Simulation summary

Crystal  Symmetry  Functional  m<sub>h</sub>* (4° from a*) [m_e]  Hole mass along the b-axis [m_e]  Effective hole mass along a direction tilted 4° from the c axis [m_e]
MnSn<sub>2</sub>Br<sub>6</sub>  C2/m, #12  r2SCAN+U+rVV10  1.2  2.1  3.9